r2SCAN+U predicts that rhombohedral CaNiO8Pt3 (space group R-3m) (remark: without LO-TO splitting) has a highest optical phonon frequency at Γ of 593 cm-1.

r2SCAN meta-GGA gives monoclinic B4Ba2O11Sc2 (space group C2/c) (remark: without LO-TO splitting) a highest optical phonon frequency at Γ of 1438 cm-1.

r2SCAN meta-GGA predicts that monoclinic EuPS3 (space group P2_1/c) (remark: without LO-TO splitting) has a highest optical phonon frequency at Γ of 601 cm-1.

r2SCAN meta-GGA gives painite (Al9BCaO18Zr) (remark: without LO-TO splitting) a highest optical phonon frequency at Γ of 1334 cm-1.